Calculated properties

compound  symmetry  system  functional  remark  mass-weighted displacement ΔQ between the charge states (+6/+5) [amu^½ Å]  largest displacement of an atom between the charge states (+6/+5) [Å]
monoclinic HfO2  P21/c  P on O's site, on the O site with 3 Hf neighbours at a mean 2.08 Å, net spin 1 μB at charge +6 and 0 μB at charge +5, in a metastable form at charge +5  HISS  it has rearranged away from the named sites; one charge is never the lowest (negative U); an unsure charge correction  6.33  0.65